Calculated properties

When tetragonal Ti2BiNaO6 (P4mm) is calculated with PBEsol (remark: doubtful: it relaxed to a cell whose proportions differ from the given one's by over 8%), the transverse sound velocity vt of the polycrystalline aggregate is 2.357 km/s and the ΘD (elastic) is 340.1 K. When tetragonal Ga3AgFe2 (P4/mmm) (in the Fe2AgAl3 lattice) is calculated with HSE06, the density of states within about 0.2 eV of the Fermi energy is 0.202 states/eV per atom, the spin polarisation near the Fermi level is 5.42 % and the largest on-site spin moment is 2.473 Bohr magnetons. We ran HSE06 on NaB6C (Amm2) (+2% biaxial strain in the (001) plane) and found that its calculated minimum direct band gap is 2.497 eV, its hole conductivity effective mass (directional harmonic mean) is 0.423 m_e, its E_strained − E_unstrained is 8.956 meV/atom and its mean in-plane normal stress in the tension-positive convention is 8.857 GPa. We ran HSE12 on orthorhombic AgCsO2 (Pmmm) and found that its calculated energy gap is 2.65 eV. We ran MACE-MPA-0 (machine-learned potential) on TiTa2Fe3 (P4/mmm) and found that its average volume per atom is 13.9 A^3/atom. When monoclinic Al7Co2Ru2 (C2/m) is calculated with r2SCAN, the mean distance between the ruthenium site and the 11 closest atoms is 2.608 angstrom. We ran rVV10 on WRe2S2Se2Te2 (P3m1) and found that its E_f is -0.16 eV per atom. We ran r2SCAN on monoclinic TiCdP2O8 (C2/m) and found that its hole conductivity effective mass (directional harmonic mean) is 2.207 m_e. When La2TiGeO7 (Cmc21) (+1.5% shear strain between [001] and [100]) is calculated with PBEsol, the calculated energy gap is 2.56 eV. When triclinic C6H14N4O4S2 (P-1) is calculated with PBEsol+D3(BJ) (remark: doubtful: it includes the strain energy of another functional's geometry), the E_f is -0.48 eV per atom. We ran rev-vdW-DF2 on trigonal TaZrHfS6 (P3m1) (P = 0.5 GPa) and found that its density of states within about 0.2 eV of the Fermi energy is 0.300 states/eV per atom. When tetragonal NiRuSc2 (P4/mmm) is calculated with PBEsol, the c13 is 82.36 GPa, the c33 is 234.8 GPa, the c44 is 53.96 GPa, the VRH Poisson's ratio is 0.295, the longitudinal wave velocity of the polycrystalline aggregate is 5.790 km/s and the transverse sound velocity vt of the polycrystalline aggregate is 3.121 km/s. When K3SbO4 (P-43n) (-4.5% biaxial strain in the (001) plane, other dimensions held) is calculated with PET-OMat-S (machine-learned potential), the E_strained − E_unstrained is 23.37 meV/atom and the mean in-plane normal stress in the tension-positive convention is -4.358 GPa. We ran r2SCAN on NaLiSn4Cl10 (I422) (at 6 GPa) and found that its relative change in volume ΔV/V0 is -17.73 %. We ran HISS on orthorhombic C3H5N3O8 (Cmc2_1) (P = 4 GPa) and found that its calculated minimum direct band gap is 6.431 eV. We ran mBEEF on rhombohedral Y8Te3 (R-3m) and found that its density of states within about 0.4 eV of the Fermi energy is 1.084 states/eV per atom. We ran SCAN on tetragonal WV2HfO10 (P4) (P = 10 GPa) (remark: doubtful) and found that its hole conductivity effective mass (directional harmonic mean) is 0.549 m_e. We ran EV93 on Sc3Y2Ga2N7 (R3m) (-2.4% biaxial strain in the (0001) plane) and found that its electron effective mass is 0.35 m_e. When monoclinic Y4OTe5 (C2/m) is calculated with HSE06, the calculated minimum direct band gap is 0.340 eV. When orthorhombic VNa3Se4 (Immm) is calculated with r2SCAN (remark: doubtful: it includes the strain energy of another functional's geometry), the E_f is -0.93 eV per atom. We ran HSE06 on monoclinic Mo8Ni2Ta (C2/m) and found that its density of states within about 0.4 eV of the Fermi energy is 0.654 states/eV per atom. When K2Pd (P6/mmm) is calculated with HSE06, the average volume per atom is 31.3 A^3/atom. When tetragonal CoMo8 (I4/mmm) is calculated with optB88-vdW, the density of states within about 0.2 eV of the Fermi energy is 0.927 states/eV per atom, the spin polarisation near the Fermi level is -0.75 % and the largest on-site spin moment is 1.506 Bohr magnetons. We ran r2SCAN on B2Al5P7 (R3m) (remark: doubtful) and found that its electron effective mass is 0.42 m_e.